When calcium orthovanadate (C2/m) is calculated with DFT-r2SCAN, the volume is 13.0 Å³ per atom.